DFT-PBE predicts that ordered Mg₀.₅Zn₀.₅O (No. 156) has a bulk modulus B of 121 GPa.

DFT-PBEsol predicts that Ca₃GeSe₄ (No. 221) has a bulk modulus B of 54 GPa.

PET-OMat-S+D3(BJ) (machine-learned potential) gives ordered InP₀.₂₅As₀.₇₅ (No. 160) a bulk modulus B of 56 GPa.

MACE-MPA-0 (machine-learned potential) gives the magnesium cadmium zinc arsenide Mg₄CdZnAs₄ (No. 6) a bulk modulus B of 45 GPa.